Calculated properties

[r2SCAN] AuAlSSe (Cc): average of the 4 shortest interatomic distances from the Au site = 2.729 Å
[LDA] intermetallic HfW (Cmmm) (remark: without LO-TO splitting): highest Γ-point phonon frequency = 160 1/cm
[r2SCAN] hafnium zirconium titanium oxide (Hf₂ZrTiO₈) (P4̄2m), -1.2% biaxial strain in the (001) plane: computed direct band gap = 3.903 eV
[MS2] Sc4GaN5 (I4/m): computed direct band gap = 1.647 eV
[optB88-vdW] intermetallic TaW₆Mo (R3̄m), +6.75% shear strain between [0001] and [1-100]: near-Fermi-level density of states (DOS, window half-width ≈ 0.2 eV) = 0.430 states/eV per atom
[PBEsol] indium gallium aluminum antimonide (In₂Ga₃AlSb₆) (P3m1): density = 5.400 g/cm3, average nearest-neighbor distance ⟨d_NN⟩ = 2.694 Å, lattice constant a = 4.409 Å, c-axis lattice parameter = 21.85 Å, average of the 4 shortest interatomic distances from the Sb site = 2.712 Å
[PET-OMat-S (machine-learned potential)] CoAs₆Te₂ (P6̄2m) (remark: without LO-TO splitting): highest Γ-point phonon frequency = 176 1/cm
[LDA] Sn (P63/mmc): θ_D^el = 222.0 K; vs experiment: Sn (white, I41/amd): Debye temperature = 195 K (calorimetric, low-temperature limit)